Cu4K4SeS3 in Imm2, (010) plane strained biaxially by +2.4% by DD-RSH-CAM => calculated band gap 2.09 eV
Ba3HfZrSnO9 in P3m1 by HSE06 => calculated band gap 5.68 eV
TaSi in Pnma, uniaxial [001] strain of +1%, laterally clamped by HSE06 => calculated band gap 0.00 eV
Zn2TiGe in C2/m by HSE12+SOC => calculated band gap 0.00 eV
Hf2VS3Se3 in R3 by HSE06 => calculated band gap 0.00 eV
Y3Si2N3O4 in I-4m2 by HSE06 => calculated band gap 2.77 eV
ZnAgNi2 in P4/mmm, 6 GPa by PBEsol => calculated band gap 0.00 eV
Pt3RhCa2 in R-3m, +4.5% [1-100]/[0001] shear strain by HSE06 => calculated band gap 0.00 eV
sodium yttrium oxide in P6_3/mmc by DSH => calculated band gap 7.17 eV
MgK2H3F in Immm, (001) plane strained biaxially by +1% by PBEsol => calculated band gap 3.41 eV
CdLiSb in F-43m by revPBE0 => calculated band gap 1.63 eV
AlW2Ta2 in I4/mmm by HSE06 => calculated band gap 0.00 eV
rhombohedral Al4C3 in R-3m, +1.12% shear strain between [1-100] and [0001] by r2SCAN => calculated band gap 1.69 eV; vs observed: unstrained Al4C3 (R-3m): band gap = 3.0 eV (approximate value)
SnAg2BaS2Se2 in C2, (001) plane strained biaxially by -1% by HSE06 => calculated band gap 1.14 eV
wurtzite gallium arsenide in P6_3mc, (11-20) biaxial strain, ε_∥ = +3%, ε_⊥ = 0 by TPSSh => calculated band gap 0.55 eV; vs observed: unstrained GaAs (zincblende, F-43m): band gap = 1.43 eV
PbGeO4 in Pnc2, on the lattice of SnGeO4 by LDA => calculated band gap 0.72 eV